Computed values

TlInN$_{2}$ (space group Cm)
functional: AM05
average volume per atom: 16 Å3/atom

ZnSnO$_{2}$ (space group Imma)
functional: DFT (LDA)
remark: doubtful: it includes the strain energy of another functional's geometry
enthalpy of formation: -1.4 eV/atom